Simulation summary

According to HSE, Lu on Hf's site next to Ta on Hf's site in monoclinic HfO2 (P21/c) (charge +1, spin 1/2, about C1 symmetry, nucleus: Ta with 7 O at 1.91 to 2.21 Å, part of the defect, 3.71 Å from the atom with the most spin) has a Voronoi atomic spin population ρ of -0.001 electrons, a local s-channel spin population (PAW-sphere projection) of -0.001 electrons and a d-projected spin magnetization within the atom's PAW sphere of -0.001 electrons.